Computed values

the gas-phase reaction Pt(CO)4 → Pt(CO)3 + CO | PBE0-D3(BJ) | d(Pt-C) to the leaving ligand in the reactant: 1.951 Å | sum of Wiberg-Mayer bond orders to the leaving ligand: 0.67 | reciprocal of the compliance constant of the bond that breaks: 211 N/m | Bader charge of the leaving ligand in the reactant: -0.08 e | electronic dissociation energy to unrelaxed fragments: 158 kJ mol⁻¹
the gas-phase reaction Pt(C5Me5)Me3 → Pt(C5Me5)Me2 + Me | PBE0-D3(BJ) | d(Pt-C) to the leaving ligand in the reactant: 2.057 Å | sum of Wiberg-Mayer bond orders to the leaving ligand: 0.69 | reciprocal of the compliance constant of the bond that breaks: 247 N/m | Bader charge of the leaving ligand in the reactant: -0.15 e | electronic dissociation energy to unrelaxed fragments: 294 kJ mol⁻¹